Calculated properties

Compound & Symmetry & System & Theory & Remark & Result \\
\hline
amorphous InGaZnO$_4$ (a-InGaZnO$_4$) & - & metal with the most spin at an O vacancy holding one H (charge 0; with one electron trapped on metals) & LAK on r2SCAN geometries & not checked against measurements; a learned potential made the glass; the isotropic part lacks core polarization; such forms are almost never the stable ones; some sites may ionize in a larger cell; some sites have a separate and much higher structure than the next lower charge's & ⟨A$_{iso}$(⁶⁷Zn)⟩ over 4 sites where that is Zn 318 MHz; minimum isotropic hyperfine coupling constant of ⁶⁷Zn over 4 sites where that is Zn 120 MHz; Fermi contact hyperfine constant for ⁶⁷Zn, highest of 4 cases where the site is Zn 403 MHz; A$_{iso}$ of ⁶⁷Zn, 1σ scatter over 4 sites where that is Zn 134 MHz \\
cubic PtAl$_2$ & Fm-3m & molybdenum-on-aluminum substitution & r2SCAN & - & Mo Bader charge 0.83 e; local magnetic moment on Mo 0 μB; trace of the relaxation volume tensor 2.2 Å^3; nearest Mo–Pt separation 2.56 angstrom; nearest Mo–Al separation 2.96 angstrom \\